Computed values

1. WSe3 [Pm-3m], (001) plane strained biaxially by +1.6%: PBEsol (remark: doubtful) lowest optical phonon at the zone centre (negative if imaginary) -70.73 cm⁻¹
2. SeAt [P-1]: BEEF-vdW lowest optical phonon at the zone centre (negative if imaginary) 38.75 cm⁻¹